Simulation summary

Task: estimate the ωB97M-V/C-PCM//B3LYP-D4 result for the aqueous cleavage of the Si-N bond of Si(OH)F2-NHSiH3 (a cluster model of silicon nitride) by the HO2⁻ anion with its O-O bond intact (3 extra explicit H2O, [etchant] = 1 M, associative pathway) (remark: this method missed its lab check).
Answer: free energy of the pre-reaction complex with respect to the isolated reactants at 25 °C -32.9 kJ mol⁻¹, G_rel of the 1st TS (forming Si–O bond, 25 °C, zero at separated reactants) 11.3 kJ mol⁻¹, relative free energy ΔG of the adduct IM1 at 25 °C (separated reactants taken as zero) -37.0 kJ mol⁻¹, Gibbs free energy change from the separated reactants to the second intermediate, an adduct, at 25 °C 3.2 kJ mol⁻¹, free energy of the H-transfer transition state TS3 relative to the isolated reactants at 25 °C 6.2 kJ mol⁻¹ and free energy of adduct intermediate IM3 with respect to the isolated reactants at 25 °C 6.0 kJ mol⁻¹

Task: estimate the r2SCAN+rVV10 result for monoclinic P21/c Hf0.5Zr0.5O2 doped with 12.5% Ti on the cation sites (Hf14Zr14Ti4O64 SQS supercell, one configuration, matched to the polar phase's (111) plane at -2% biaxial strain, own lowest-energy orientation) (remark: the monoclinic phase is strongly distorted).
Answer: effective coordination number around Ti 5.4, average length of bonds to Ti 1.969 Å, effective coordination number around Hf 6.5, average length of bonds to Hf 2.109 Å, effective coordination number around Zr 6.2 and average length of bonds to Zr 2.111 Å

Task: estimate the r²SCAN result for the polar Pca2₁ phase of ZrO2 with 3.12 cat.% Sc and H on 1.56% of anion sites (zero external stress, random alloy modelled by one Zr31ScO63H SQS) (remark: not checked against measurements).
Answer: one third of the trace of the optical dielectric tensor 5.04

Task: estimate the HSE06 ΔSCF result for an O atom (bonded to 1 Ga at 1.80 Å, 1 In at 2.07 Å and 1 Zn at 2.16 Å; 4.2 Å from the defect's centre; 5.0 Å into the amorphous InGaZnO4 from the interface) at C on O's site with added H (charge +7; 2.8 Å into the amorphous InGaZnO4 from the interface) in a stack of amorphous Al2O3 on amorphous InGaZnO4 (remark: atoms' shifts narrowly missed their lab check; one small model of the interface; includes a wider rearrangement of the stack; an unsure alignment; atoms move off their sites).
Answer: O 1s core-level shift (CLS) referenced to the same atom in the defect-free cell 1.15 eV

Q: What does DD-RSH-CAM give for the Mo_{Al} defect in rhombohedral AlLaO3?
A: The emission linewidth at 300 K for electron capture by the +2 charge state is 0.76 eV.

Q: What does HSE06 give for a nearest-neighbor Y_{Al}–O_{i} pair in corundum (Al2O3) (lowest formation energy configuration for each q) (remark: not checked against measurements)?
A: The defect relaxation volume in charge state +1 at E_F = E_VBM is 21.9 Å^3 and the ΔV_rel (q = +1, E_F = E_C) is 30.1 Å^3.

Task: estimate the r2SCAN molecular dynamics result for one impact of a neutral 35 eV Ar atom on F-passivated 2×1 Si(100) surface with each dimer atom capped by a single F (incident normally, aim point 0.1 Å from the uppermost atom, F, path passing F 1.5 Å above the top at 0.11 Å and Si at the top at 0.60 Å, slab at 0 K, depth is distance below the host's highest atom, negative above it) (remark: one trajectory, not a mean).
Answer: potential energy change at 479.4 fs 15.83 eV and potential energy change at 521.4 fs 14.74 eV

Task: estimate the HSE06 on r2SCAN geometries result for an O atom (bonded to 1 In and 2 Ga; 3.69 Å from the defect) at interstitial H (charge +1; as a hydroxyl; nearest metals Ga at 2.6 Å, Ga at 2.6 Å, Ga at 2.7 Å, Ga at 3.1 Å and In at 3.3 Å) in amorphous InGaO_x (In/Ga = 1/2) (remark: such values missed their lab check; a learned potential made the glass; includes a lasting rearrangement of the glass).
Answer: ¹⁷O quadrupole coupling constant (C_Q) 5.08 MHz

Task: estimate the PBEsol on HSE06 geometries result for a nearest-neighbor Ca_{Al}–O_{N} pair in wurtzite AlN (#186) (charge +1, spin 1/2, about C1 symmetry, nucleus: O with 3 Al at 1.87 to 1.89 Å and 1 Ca at 2.20 Å, part of the defect, 3.75 Å from the atom with the most spin).
Answer: ¹⁷O A_iso 0.32 MHz, anisotropic ¹⁷O hyperfine coupling constant b (A∥ = a + 2b) -0.10 MHz, ¹⁷O C_Q 3.02 MHz and Voronoi atomic spin population ρ 0.000 electrons

Q: What does r2SCAN+rVV10 give for the etch step (*Si)2SiF2 + F2(g) → (*Si)SiF3 + *SiF (F2 breaking the Si-Si back bond; once the site has reacted with 1 F2) on Si0.5Ge0.5(100)(2×1) with two F per dimer (one on each atom) (reacting Si initially bonded to two F (1.59, 1.59 Å) and two Si (2.33, 2.34 Å), breaking the 2.34 Å bond, cell area 1.22 nm²) (remark: not checked against measurements; one random arrangement of the alloy)?
A: The E_ads of the reactant (negative if bound) is -0.23 eV, the ΔE (separated reactants → product) is -7.71 eV and the ΔE_r for the best of the sites examined (separated reactants to product) is -7.85 eV.

Task: estimate the PBEsol ΔSCF on r2SCAN geometries result for the Ag_{Ti} defect in tetragonal TiSrO3 (charge -3, atom: Sr with 12 O at 2.55 to 3.04 Å, 3.3 Å from the defect) (remark: such values missed their lab check, which had only other elements).
Answer: ΔE_B(Sr 3d) relative to the perfect crystal 0.14 eV

Task: estimate the rev-vdW-DF2 result for the band of the O-H stretch of OH bonded to Si (mixed with the O-H stretch of weakly hydrogen-bonded OH bonded to Si; the lower in wavenumber of 2 such; one mode per cell) at the reacting site before the step La-O-H* + HfCl4 → La-O-HfCl3* + HCl (earlier: LaCp3 binds at O-H and loses Cp as CpH, then H2O replaces the grafted group's Cp with OH, releasing CpH (twice)) on (101) surface of α-cristobalite SiO2 with 4.9 Q³ silanols/nm² (cell area 1.6 nm²) (remark: other bonds also changed, which the equation doesn't show).
Answer: average length of the stretching bonds 0.976 Å

Q: What does LDA on r2SCAN+rVV10 geometries give for the 180° domain wall on (010) in polar orthorhombic (Pca21) Hf0.964Si0.036O2 (with the tetragonal pattern reversed and the polar layers in register, which is locally Pbca, one random arrangement of 168 sites) (remark: not checked against measurements)?
A: The domain-wall energy is -31 mJ/m² and the average one-step migration barrier of a flat domain wall, O confined to its cation tetrahedron is 489 mJ/m².

Task: estimate the BEEF-vdW on rescaled rev-vdW-DF2 geometries result for Hf in place of one Al atom 4.2 Å below the Al/Ru-terminated RuAl(110) surface (remark: the same calculation in rev-vdW-DF2 missed its lab check on pure metals).
Answer: Hf-for-Al substitution energy vs. solid hafnium and aluminum -0.33 eV

Q: What does HSE06 ΔSCF on r2SCAN+rVV10 geometries give for a surface O atom (bonded to H and Hf, and to Hf of the adsorbate; donating an H bond to O; 0.1 Å above the adsorbate-free surface's top heavy atom) beside intact adsorbed HfCp2Cl2 on hydroxylated m-HfO2(-111) with terminal and bridging OH coverages of 2.3 and 2.3 nm⁻² (surface concentration Γ = 0.76 nm⁻²) (remark: its lab check passed, but had no case like this)?
A: The O 1s BE (vs. E_vac of the adsorbate-free surface, one-point calibration to experiment) is 536.33 eV and the oxygen 1s core-electron binding energy shift (ΔCEBE) from the same level in the substrate is 1.13 eV.

Q: What does LAK on r2SCAN geometries give for an O atom (bonded to 1 In, 1 Ga and 1 Zn; 3.86 Å from the defect) at interstitial H (charge -1; as a hydroxyl; nearest metals Ga at 2.3 Å, Ga at 2.6 Å, Zn at 2.6 Å, Ga at 2.7 Å and In at 2.9 Å) in amorphous In-Ga-Zn oxide (In:Ga:Zn = 3:2:1) (remark: such values missed their lab check; a learned potential made the glass; it may ionize in a larger cell; metals trap two of the electrons, and in HSE06 such forms are almost never as stable as charge +1)?
A: The ¹⁷O quadrupole coupling constant (C_Q) is 5.18 MHz.

Q: What does r²SCAN give for the B_{i} defect in Mo3Si (#223) (other low-energy B position, 5 Mo + 2 Si coordination, distance to nearest ideal Mo site 1.51 Å) (remark: not checked against measurements)?
A: The E − E_ref (no ZPE, ref. = most stable site in r2SCAN, with B adjacent to 1 Si + 4 Mo) is 0.08 eV.

Q: What does DD-RSH-CAM give for the W_{i} defect in CdMg3Te4 (#215) (chemically ordered alloy) (remark: a lower state may be missing; a charge may not be stable; this method missed its lab check on levels)?
A: The zero-phonon energy for hole capture at a centre of charge +1 is 1.85 eV, the E_rel (h⁺ capture at q = +1) is 0.73 eV, the average phonon energy ⟨ħω⟩ for hole trapping at a defect of charge +1 is 15 meV, the classical barrier ΔE_b for non-radiative hole capture in the +1 charge state is 0.43 eV, the E_em (radiative h⁺ capture, initial charge +1) is 1.12 eV and the emission linewidth at 300 K for hole capture by the +1 charge state is 0.47 eV.

Task: estimate the RPBE//r2SCAN+rVV10 result for the reaction HF(g) → HF(surface, split or whole) on GaN(0001) with every outermost Ga singly capped (NH2:NH3 = 3:1), after adsorptive uptake of 3.8 HF nm⁻² (1.05 nm² surface cell) (remark: not checked against measurements; the polar slab has an unscreened field).
Answer: ΔE_r averaged over coverage from 0 to this value -1.37 eV and mean differential reaction energy over the coverage step from 1.9 per nm² to this coverage -1.29 eV

Q: What does r2SCAN-D4/SMD//B3LYP-D4 give for the reaction of H3PO4 with Ti(OH)3–OTi(OH)3 (model compound for TiO2) that cleaves the Ti–O linkage in aqueous solution (1 M etchant, no further explicit water, pathway beginning with the metal binding the incoming group) (remark: this method missed its lab check; the metal has fewer neighbors than in many solids, so may react far more easily than its film; the metal may hold too few waters; ωB97M-V's barriers on metals are below measured ones; forms with a further bridge, which can be much lower, were left out)?
A: The overall free-energy barrier ΔG‡ (25 °C, largest climb from the reactants or any earlier minimum) is 57.8 kJ mol⁻¹ and the log10 of the pseudo-first-order Eyring rate constant per bond in s⁻¹ at 25 °C and 1 mol/L etchant is 2.7.

Task: estimate the ωB97M-V/SMD//B3LYP-D4 with 12 explicit outer waters result for the reaction of [Sn(C2O4)(OH)2(H2O)2] with C2H2O4 in water to give [Sn(C2O4)2(H2O)2] and 2 H2O (ligand, in any protonation state: oxalate) (remark: not checked against measurements, and ωB97M-V/SMD's mean absolute error on binding constants is 2.5 log units).
Answer: log K at 25 °C 4.0 and standard-state reaction Gibbs free energy (25 °C) -22.7 kJ mol⁻¹

Task: estimate the r2SCAN on r2SCAN+rVV10 geometries result for a Br atom (in BrSi; bonded to Si) of reacted SiBr4 (split into BrSi (on Co) and 3 × Br (on Co)) on bare Co(0001) surface (surface concentration Γ = 1.19 nm⁻²) (remark: other products may be lower).
Answer: ground-state Bader charge of Br -0.65 e, Bader charge of Br with the core hole (hole charge included) -0.04 e and adsorbate Bader electron gain in the core-hole state (overstates charge transfer) 0.96

Task: estimate the PBEsol on r2SCAN geometries result for dissolved Mg in Nb4N3 (I4/mmm) (rich limits set by the pure elements or spontaneous vacancies, ignoring other compounds) (remark: not checked against measurements).
Answer: equilibrium activation energy for diffusion by the interstitial mechanism, relative to its most stable site (Nb-rich limit) 8.95 eV and equilibrium activation energy for diffusion by the interstitial mechanism, relative to its most stable site (N-rich limit) 10.99 eV

Q: What does r2SCAN+rVV10 on rev-vdW-DF2 geometries give for an ordered monolayer of the phosphonic acid C11H26NO3P (R-PO(OH)2 → RPO3H* + ½ H2, R = 11-aminoundecyl) on bare TiN(100) surface (surface density 4.48 molecules per nm², 2 in each cell) (remark: this kind of calculation missed its lab check; such changes were mostly too negative)?
A: The work function shift ΔΦ on coating is 0.41 eV.

Q: What does PW6B95-D3(BJ)//ωB97X-D3(BJ) give for the gas-phase insertion Ti(CH3)2Cp2 + SiF2 → Ti(SiF2CH3)(CH3)Cp2 (remark: the same calculation in ωB97M-V missed its lab check on transition metals' reaction enthalpies)?
A: The H(products) − H(reactants) at 298 K is -224.9 kJ mol⁻¹.

Task: estimate the r2SCAN with semicore states result for an O atom (bonded to 3 In at 2.03 to 2.16 Å) in amorphous In-Zn oxide (In:Zn = 5:1) (defect-free, quenched sample 5) (remark: such values missed their lab check; a learned potential made the glass).
Answer: ¹⁷O quadrupole coupling constant (C_Q) 4.41 MHz

Task: estimate the RPBE result for a single boron adatom on bare WC(0001) ending in W (remark: not checked against measurements).
Answer: adsorption energy referenced to the isolated gas-phase atom (negative if bound) -4.869 eV

Task: estimate the r²SCAN result for the 60 Zn atoms in amorphous GaZnO_x (Ga/Zn = 1/5) (pristine, quenched model 7) (remark: not checked against measurements; a learned potential made the glass).
Answer: mean Zn 1s core-level binding-energy shift in the initial-state approximation for the 53 sites bonded to 4 O, with respect to the mean of all Zn sites -0.01 eV and mean Zn 1s core-level binding-energy shift in the initial-state approximation for the 5 sites bonded to 5 O, with respect to the mean of all Zn sites -0.17 eV

Task: estimate the harmonic transition-state theory on r2SCAN+rVV10//rev-vdW-DF2 result for the NiSi2(111) surface reaction Si2Cl6* → SiCl2SiCl3* + Cl* (Si-terminated slab, 15.6 at./nm² of preadsorbed Si) (surface cell area 1.15 nm²) (remark: the same calculation in rev-vdW-DF2 missed its lab check on clean surfaces' barriers; may be too fast, as any rise to the separated fragments isn't counted).
Answer: log10(k_1/s⁻¹), forward step, T = 200 °C 5.7, log10(k_1/s⁻¹), forward step, T = 300 °C 6.9, log10(k_1/s⁻¹), forward step, T = 400 °C 7.7 and log10 of the reactive uptake coefficient per gas-surface collision at T = 300 °C -6.5

Q: What does PBE0-D3(BJ)//ωB97X-D3(BJ) give for the gas-phase ligand-exchange reaction GeCl4 + BBr3 → GeBrCl3 + BBr2Cl (remark: not checked against measurements)?
A: The H(products) − H(reactants) at 298 K is -18.2 kJ mol⁻¹.

Q: What does r2SCAN + Landauer transport give for Ru at the Sc site of the Σ3 (112) symmetric tilt grain boundary about [1-10] in L1₂ Al3Sc (1.22 solute atoms/nm²) (remark: this method missed its lab check on pure metals' clean boundaries; may not be converged)?
A: The solute-induced increase in specific grain boundary resistance is 0.22 fΩ m², the specific resistance is 1.99 fΩ m², the mean reflection coefficient for electrons is 52.8 % and the ballistic Landauer conductance per unit area is 0.2651 ×10¹⁵ S/m².

Task: estimate the r²SCAN result for a free-standing 1.86 nm thick (0001) film of Ti (P63/mmc) (8 atomic layers, 300 K, current along [11-20], by projection on atomic spheres) (remark: magnetic here, unlike the bulk, perhaps spuriously; functionals differ widely on its moments).
Answer: ballistic conductance projected onto layer 1 from the top, normalized to the total 12.2 %, ballistic conductance projected onto layer 2 from the top, normalized to the total 11.8 %, ballistic conductance projected onto layer 3 from the top, normalized to the total 13.2 % and ballistic conductance projected onto layer 4 from the top, normalized to the total 12.8 %